First-principles data

With PBE+U, we obtain for GdNi2Ge (P63/mmc) a computed lowest unoccupied minus highest occupied band energy on the Brillouin-zone sampling grid (can exceed the band gap, 0 if smaller than 0.1 eV) of 0.00 eV. Calculations on MnFeGaO4 (Imma) with PBE+U yield a computed lowest unoccupied minus highest occupied band energy on the Brillouin-zone sampling grid (can exceed the band gap, 0 if smaller than 0.1 eV) of 1.59 eV. With PBE+U, we obtain for gadolinium neodymium iron silicide (GdNd₃Fe₃Si₈) (Pmm2) (remark: 4f levels left out) a computed lowest unoccupied minus highest occupied band energy on the Brillouin-zone sampling grid (can exceed the band gap, 0 if smaller than 0.1 eV) of 0.00 eV. Calculations on Y₆Cr₂PtAu₉ intermetallic (R3̄) with GGA-PBE yield a computed lowest unoccupied minus highest occupied band energy on the Brillouin-zone sampling grid (can exceed the band gap, 0 if smaller than 0.1 eV) of 0.00 eV. Calculations on V₂CrCSb (Cmcm) with GGA-PBE yield a computed lowest unoccupied minus highest occupied band energy on the Brillouin-zone sampling grid (can exceed the band gap, 0 if smaller than 0.1 eV) of 0.00 eV. With PBE+U, we obtain for Mg₃Cr₄O₆F₆ (I4̄3m) a computed lowest unoccupied minus highest occupied band energy on the Brillouin-zone sampling grid (can exceed the band gap, 0 if smaller than 0.1 eV) of 2.21 eV. Calculations on thallium cadmium vanadium fluoride (TlCdVF₆) (P4₂nm) with PBE+U yield a computed lowest unoccupied minus highest occupied band energy on the Brillouin-zone sampling grid (can exceed the band gap, 0 if smaller than 0.1 eV) of 2.34 eV. Calculations on Li5VO4 (Pmn21) with r²SCAN yield a computed lowest unoccupied minus highest occupied band energy on the Brillouin-zone sampling grid (can exceed the band gap, 0 if smaller than 0.1 eV) of 1.34 eV. Calculations on yttrium cobalt boride (Y₂Co₇B₃) (P6/mmm) with GGA-PBE yield a computed lowest unoccupied minus highest occupied band energy on the Brillouin-zone sampling grid (can exceed the band gap, 0 if smaller than 0.1 eV) of 0.00 eV. With r²SCAN, we obtain for CaCoCO₄ (Ccc2) a computed lowest unoccupied minus highest occupied band energy on the Brillouin-zone sampling grid (can exceed the band gap, 0 if smaller than 0.1 eV) of 1.73 eV. With r²SCAN, we obtain for VReO₃F₂ (Cmcm) a computed lowest unoccupied minus highest occupied band energy on the Brillouin-zone sampling grid (can exceed the band gap, 0 if smaller than 0.1 eV) of 0.00 eV. With GGA-PBE, we obtain for terbium iron phosphide (Tb₂Fe₁₂P₇) (P6̄) (remark: 4f levels left out) a computed lowest unoccupied minus highest occupied band energy on the Brillouin-zone sampling grid (can exceed the band gap, 0 if smaller than 0.1 eV) of 0.00 eV.